Computed values

[hybrid DFT (HSE06)] KNa2VSe4 in I-42m, (100) surface plane, 11.2 Å thick film: ionization potential (IP) = 6.08 eV
[hybrid DFT (HSE06)] foordite (SnNb2O6), (001) surface plane, 8.3 Å thick film: ionization potential (IP) = 7.40 eV
[hybrid DFT (HSE06)] AgBiF4 in P4/mmm, (101) surface plane, 6.5 Å thick film: ionization potential (IP) = 7.70 eV
[DFT (PBEsol)] NiGeO3 in R-3, (11-20) surface plane, 9.9 Å thick film: ionization potential (IP) = 6.33 eV
[HISS+SOC] Mg2Pb2Se3Te in P1, (010) surface plane, 10.4 Å thick film (remark: doubtful: the cell's symmetry or starting geometry may have kept it from a lower structure): ionization potential (IP) = 5.34 eV
[DFT (PBEsol)] Ta2SnO6 in C2/m, (110) surface, 10.6 Å film: ionization potential (IP) = 7.11 eV
[DFT (PBEsol)] CdGaAsS in R3m, (11-20) surface plane, 12.1 Å thick film: ionization potential (IP) = 5.41 eV
[optB86b-vdW] ZrS2, sheet: ionization potential (IP) = 6.58 eV
[hybrid DFT (HSE06)] SrCaNF in R3m, (11-20) surface plane, 7.2 Å thick film: ionization potential (IP) = 2.89 eV
[DFT (r2SCAN)] HgZn4SeTe4 in R3m, (11-20) surface plane, 4.3 Å thick film: ionization potential (IP) = 5.63 eV
[DFT (LDA)] CrCl3, free-standing 2D crystal: ionization potential (IP) = 6.43 eV
[rVV10] HfZrSe3Te in C2/m, free-standing 2D crystal, 1L nanosheet: ionization potential (IP) = 5.31 eV
[r²SCAN+D3(BJ)-ATM] Be3ZnO4 in I-42m, (100) surface plane, 4.0 Å thick film (remark: doubtful: the cells may differ in a second way, such as a distortion that only some of them made, so their differences needn't come from the stated change): ionization potential (IP) = 6.73 eV
[r²SCAN+D4] CaCu2S2 in P-3m1, (11-20) surface plane, 7.7 Å thick film: ionization potential (IP) = 3.99 eV
[DFT (LDA)] Cd5Se4Te in I-4, (100) surface plane, 14.6 Å thick film: ionization potential (IP) = 5.69 eV
[TASK] LaH2Cl in R-3m, free-standing 2D crystal, 2L: ionization potential (IP) = 6.53 eV
[DFT (LDA)] W2MoS4Te2 in Cm, sheet, 2 layers (remark: doubtful): ionization potential (IP) = 4.05 eV
[PBEsol+U] Ag2Cu3F8 in C2/m, (110) surface plane, 10.2 Å thick film: ionization potential (IP) = 6.83 eV
[HSE06@PBE] HgMgTe2 in R3m, (11-20) surface plane, 4.6 Å thick film: ionization potential (IP) = 5.91 eV
[HSE12] Fr2NaAsBr6 in Fm-3m, (110) surface plane, 15.6 Å thick film: ionization potential (IP) = 6.85 eV
[HSE03] MgZn2Se3 in I-4m2, (100) surface, 10.1 Å film: ionization potential (IP) = 6.35 eV
[hybrid DFT (HSE06)] Ba2InPbP in P2_1/m, (010) surface plane, 4.7 Å thick film (remark: doubtful: this k-mesh is coarse for a metal): ionization potential (IP) = 2.47 eV
[hybrid DFT (HSE06)] HgZn3S4 in P3m1, (11-20) surface plane, 5.8 Å thick film: ionization potential (IP) = 6.69 eV
[HSE06+D3(BJ)] NiTa2S6 in C2/m, free-standing 2D crystal, 1L nanosheet: ionization potential (IP) = 5.90 eV
[DFT (r2SCAN)] BeZn3S2Se2 in R3m, (11-20) surface, 5.7 Å film: ionization potential (IP) = 6.22 eV
[HISS] Rb3RhH6 in Fm-3m, (110) surface plane, 6.1 Å thick film: ionization potential (IP) = 4.58 eV
[SCAN+rVV10] CsAgS3 in C2/c, (100) surface, 11.2 Å film: ionization potential (IP) = 5.03 eV
[DFT (PBEsol)] MgZn4S4Te in R3m, (11-20) surface plane, 5.9 Å thick film: ionization potential (IP) = 5.64 eV
[r²SCAN+D4] SrZnOTe in P6_3mc, (11-20) surface plane, 8.3 Å thick film: ionization potential (IP) = 4.97 eV
[DFT (PBEsol)] Ca2PbSnO6 in P2_1/c, (010) surface plane, 8.7 Å thick film: ionization potential (IP) = 6.19 eV
[hybrid DFT (HSE06)] ScIn2AlN4 in R3m, (11-20) surface plane, 7.9 Å thick film (remark: doubtful: the k-mesh, or the interpolation on it, may be too coarse): ionization potential (IP) = 4.66 eV
[hybrid DFT (HSE06)] Cs3GaF6 in R-3, (11-20) surface plane, 6.7 Å thick film: ionization potential (IP) = 7.87 eV